* TaZrS$_3$Te in P3m1, No. 156: r2SCAN+D3(BJ) heat of formation -1.2 eV atom⁻¹
* Fr$_6$Te$_2$SeS in P3, No. 143: DFT (PBEsol) orientationally averaged effective hole mass (harmonic average) 1.088 m₀, Hill-averaged shear modulus G$_H$ 6.06 GPa, polycrystalline Young's modulus (Hill) 15.80 GPa, highest zone-center phonon frequency of the computed cell 360.9 1/cm, mixing energy relative to Fr$_3$TeSe and Fr$_3$TeS in the P$\bar{6}$ structure 3.654 meV/atom, VRH Poisson's ratio 0.305